Computed values

## Pb6SnSe4Te3 (Cm), neutral Se vacancy (site 2 of 4), 42-atom cell, from the pure elements
r2SCAN results
defect formation energy: 2.40 eV

## Pt2Cu3 intermetallic (C2/m), neutral point defect V_Cu (site 2 of 2), 30-atom cell, Cu-rich
PBEsol results
defect formation energy: 1.47 eV

## TiAl6 (C2/m), neutral Al vacancy (next to 10 Al and 2 Ti), 56-atom cell, Ti-rich
PET-OMAD-S (machine-learned potential) results
defect formation energy: 1.32 eV

## zirconium tungsten nitride (Zr3WN6) (Cmc21), neutral point defect W_i, 40-atom cell, from the pure elements
PBEsol results
defect formation energy: 2.79 eV

## ordered Ta0.5Nb1.5C (Pmn21), neutral point defect Nb_Ta, 24-atom cell, from the pure elements
r2SCAN+SOC results
defect formation energy: 0.19 eV

## Cu2Al5 (R-3m), neutral Al vacancy (next to 9 Al and 3 Cu), 49-atom cell, Al-rich
HSE06 results
remark: doubtful: it includes the strain energy of another functional's geometry
defect formation energy: 0.82 eV

## Zr5C4N (C2/m), neutral point defect V_Zr (site 3 of 3), 30-atom cell, from the pure elements
r2SCAN results
defect formation energy: 9.04 eV

## MoSi3C4 (Pmm2), neutral point defect V_Mo, 32-atom cell, from the pure elements
HSE06 results
remark: doubtful: it includes the strain energy of another functional's geometry
defect formation energy: 2.45 eV